According to r²SCAN+rVV10, Ba$_3$TiS$_5$(001) covered by Os(10$\bar{1}$0) has a shortest nearest-neighbor distance across the interface of 2.35 angstrom and an interface dipole potential of 0.64 eV.

At the r²SCAN+rVV10 level, Cu$_2$HgSiTe$_4$(001) covered by V(100) shows a shortest nearest-neighbor distance across the interface of 2.66 angstrom and an interface dipole potential of -1.18 eV.

At the r²SCAN+rVV10 level, I4/mcm V5Si3(100) on P42/mnm MgF2(100) shows a shortest nearest-neighbor distance across the interface of 2.06 angstrom and an interface dipole potential of -0.50 eV.

At the r²SCAN+rVV10 level, rhombohedral LaAlO$_3$(10$\bar{1}$4) covered by Ta(110) shows a shortest nearest-neighbor distance across the interface of 1.98 angstrom and an interface dipole potential of 1.89 eV.

According to r²SCAN+rVV10, CdTe(100) covered by WC(10$\bar{1}$0) has a shortest nearest-neighbor distance across the interface of 2.23 angstrom and an interface dipole potential of 0.08 eV.

According to r²SCAN+rVV10, CsH(100) covered by Ni(100) has a shortest nearest-neighbor distance across the interface of 1.65 angstrom and an interface dipole potential of 4.53 eV.

According to r²SCAN+rVV10, R-3m Sb(0001) on F-43m BN(110) has a shortest nearest-neighbor distance across the interface of 3.40 angstrom and an interface dipole potential of 0.08 eV.

At the r²SCAN+rVV10 level, SrF$_2$(111) covered by YGe$_3$(001) shows a shortest nearest-neighbor distance across the interface of 2.21 angstrom and an interface dipole potential of 0.68 eV.

At the r²SCAN+rVV10 level, Im-3m Nb(110) on Pm-3m RbHgF3(110) shows a shortest nearest-neighbor distance across the interface of 2.19 angstrom and an interface dipole potential of -0.01 eV.

At the r²SCAN+rVV10 level, Im-3m Mo(110) on P-3m1 MgCl2(0001) shows a shortest nearest-neighbor distance across the interface of 3.29 angstrom and an interface dipole potential of 1.01 eV.

According to r²SCAN+rVV10, CaCN$_2$(01$\bar{1}$2) covered by ZrSi$_2$(021) has a shortest nearest-neighbor distance across the interface of 1.90 angstrom and an interface dipole potential of 1.70 eV.

According to r²SCAN+rVV10, Pm-3m LiTl(110) on R3m GeTe(11-20) has a shortest nearest-neighbor distance across the interface of 2.70 angstrom and an interface dipole potential of -0.90 eV.